According to r2SCAN + SOC, negative charge carriers (e⁻) in monoclinic IrP2 in P2_1/c (remark: The undoped crystal's own electrons and holes change the coefficient by 10 μV/K or more up to 10¹⁸ per cm³ at 600 K and up to 10¹⁹ at 900 K, and the second set's often at heavier doping and lower temperature too. Those values, of which some even have their sign reversed, hang on the gap, and on giving electrons and holes the same relaxation time. r2SCAN usually makes a gap too narrow. HSE06 gives these bands a gap of 1.17 eV) has a Seebeck coefficient at 900 K (doping 1e+18 per cm³) of 13 μV/K, a Seebeck coefficient at 900 K (doping 1e+19 per cm³) of -394 μV/K, a Seebeck coefficient at 900 K (doping 1e+20 per cm³) of -242 μV/K and a Seebeck coefficient at 900 K (doping 1e+21 per cm³) of -97 μV/K.